DFT results

PdPt8 (I4/mmm) by DFT-HSE06 → computed band gap 0.00 eV
La3PtGa3 (Imm2) by DFT-r2SCAN → computed band gap 0.00 eV
Y2Ir4ZnGa3 (P-4m2) by DFT-r2SCAN → computed band gap 0.00 eV
Ag2ZnBi (P4/mmm) by DFT-r2SCAN → computed band gap 0.00 eV
W2MoSe2S4 (P3m1) by DFT-HSE06 → computed band gap 1.00 eV
NaHg2OsO4 (I-4m2) by DFT-HSE06 → computed band gap 1.44 eV
KBa2Br5 (Immm) by DFT-HSE06 → computed band gap 4.68 eV
Rb2KTlF4 (P2/m) by DFT-HSE06 → computed band gap 5.22 eV
Hg2CdS3 (Cmc21) by GW (G₀W₀@r2SCAN) → computed band gap 0.93 eV
BaSrGe (Pnma) by DFT-HSE06 → computed band gap 0.34 eV
kyawthuite (BiSbO4) (C2/c) by DFT-HSE06 → computed band gap 4.30 eV
Pt5Au (P4/mmm) by DFT-r2SCAN → computed band gap 0.00 eV